Computed values

1. RbMg(NH)(NH2) (space group Pnma): r²SCAN+rVV10 distance to the convex hull 0.0 meV atom⁻¹, cohesive energy (E_coh) 3.36 eV/atom, ρ_calc 2.71 g/cm^3
2. Pd5Au2Te (space group I4/mmm): r²SCAN L* 83, CIE 1976 a* coordinate 0.00, yellowness (b*) 5, C* value in CIELAB color space 5
3. SrOs2O8 (space group C2/m): r²SCAN+rVV10 magnetic moment per atom 0.18 μB per atom
4. LaMoN3 (space group R3c): r²SCAN bandgap pressure coefficient α_P -12.4 meV/GPa, calculated hydrostatic deformation potential of the gap (dE_g/dlnV) 1.83 eV, calculated direct-gap volume deformation potential a_V 3.47 eV, B 148 GPa
5. Li4Yb3Ge2N6 (space group C2/m): r²SCAN unscreened plasma frequency 0.51 eV, root mean square (RMS) electron velocity on the Fermi surface 1.41 ×10⁵ m/s, ρ_0 × λ 407 ×10⁻¹⁶ Ω m², minimum plasma energy ħω_p 0.34 eV, maximum plasma frequency 0.70 eV, figure of merit ρλ along the optimal transport axis 259 ×10⁻¹⁶ Ω m²
6. CsLiZnPo2 (space group I-4m2): HSE calculated smallest direct band-gap energy E_g,dir 1.54 eV, calculated band-gap energy (incl. SOC) 0.74 eV, calculated minimum direct band gap with spin-orbit coupling 0.74 eV
7. Ba6NiIn2 (space group P21/c): r²SCAN formation energy from the elements -0.23 eV/atom
8. Eu3CmV4O16 (space group C222): r²SCAN formation energy from the elements -3.03 eV/atom
9. LaY2Co9 (space group R-3m): r²SCAN bulk resistivity times mean free path along the axis where the product is largest 21.2 ×10⁻¹⁶ Ω m², current spin polarization 57 %
10. LaSbTe (space group Pnma): HSE calculated smallest direct band-gap energy E_g,dir 0.82 eV, calculated band-gap energy (incl. SOC) 0.38 eV, calculated minimum direct band gap with spin-orbit coupling 0.78 eV
11. YNiGa2Al4 (space group P4/mmm): r²SCAN average imaginary part of the interband relative permittivity (800–2500 nm) 33
12. CaPd2Al2 (space group P4/nmm): r²SCAN volume-normalized absorption cross section of a small nanosphere in water (400–700 nm) 36 μm²/μm³, volume-normalized absorption cross section of a small nanosphere in water (700–1350 nm) 3.0 μm²/μm³